formula & symmetry & system & method & remark & result & measured \\
\hline
CuAg$_{2}$TaS$_{2}$Te$_{2}$ & Cmm2 & - & DFT-LDA & - & formation enthalpy -0.39 eV/atom & - \\
TiIrO$_{4}$ & Cmmm & chlorine on the oxygen site (next to 1 Ir and 2 Ti), 1 out of 16 & DFT (PBE) & doubtful: it includes the strain energy of another functional's geometry & substitution energy E$_{sub}$ 2.13 eV & - \\
(001)-oriented Ti$_{3}$Nb$_{2}$N$_{5}$ surface & Immm & film thickness 15.2 Å & r2SCAN+rVV10 & doubtful: it includes the strain energy of another functional's geometry & γ$_{surf}$ 2.99 J m-2 & - \\
(11$\bar{2}$0)-oriented TaNbC$_{2}$ surface & R$\bar{3}$m & film thickness 4.7 Å & DFT (PBEsol) & - & γ$_{surf}$ 3.64 J m-2 & - \\
Al$_{3}$BN$_{4}$ & P$\bar{4}$3m & - & DFT (PBE) & - & average ε$_{∞}$ 4.855; static refractive index n(0) averaged over directions 2.203; refractive index difference n$_{e}$ − n$_{o}$ 0.000 & - \\
(11$\bar{2}$0)-oriented Mg$_{2}$CdZnS$_{4}$ surface & P3m1 & film thickness 8.1 Å & SevenNet-0+D3(BJ) (machine-learned potential) & - & γ$_{surf}$ 0.70 J m-2 & - \\
Ni$_{3}$Au$_{2}$Cd$_{3}$ & Pmmm & neutral cadmium-site vacancy (next to 4 Au, 4 Cd and 4 Ni), 32-atom supercell, referenced to the pure elements & DFT (PBE) & - & ΔE$_{f}$ 0.57 eV & - \\
CrWN$_{2}$ & Pmm2 & tantalum on the tungsten site, x_Ta = 12.5% & DFT (PBE) & - & density of states within about 0.4 eV of the Fermi energy 0.615 states/eV per atom & - \\
CrAsBr & R3m & - & DFT (PBEsol) & - & largest local spin magnetic moment μ$_{spin}$ 2.322 μ_B; VRH shear modulus G 20.62 GPa; Young's modulus (Voigt–Reuss–Hill average) 52.53 GPa; elastic tensor component C$_{11}$ 63.19 GPa & - \\
YNiAl & P$\bar{6}$2m & - & DFT (PBEsol) & - & volume 17.6 A^3/atom & - \\
Ga6N5As & P3m1 & neutral Ga vacancy (site 6 of 6), 36-atom cell, from the pure elements & vdW-DF-C09 & doubtful: it includes the strain energy of another functional's geometry & ΔE$_{f}$ -2.23 eV & - \\
(100)-oriented BaScO$_{2}$I surface & Cmcm & film thickness 9.1 Å & r2SCAN+D3(BJ)-ATM & doubtful: it includes the strain energy of another functional's geometry & γ$_{surf}$ 1.32 J m-2 & - \\
(111)-oriented face-centered cubic Au surface & - & film thickness 16.8 Å & LDA (VWN) & doubtful: it includes the strain energy of another functional's geometry & γ$_{surf}$ 1.26 J m-2 & Au (Fm-3m): mean surface energy 1.4 J/m² (solid-vapor) \\
(11$\bar{2}$0)-oriented TlNaF$_{2}$ surface & R$\bar{3}$m & film thickness 7.0 Å & HSE06@PBE & - & calculated energy band gap 4.12 eV & - \\
HfTiGe$_{2}$O$_{8}$ & Immm & - & r2SCAN meta-GGA & - & electron effective mass 0.56 m_e & - \\
TaNbMo$_{2}$Se$_{8}$ & - & 2D form & DFT (PBEsol) & doubtful: it includes the strain energy of another functional's geometry & formation enthalpy -0.71 eV/atom & - \\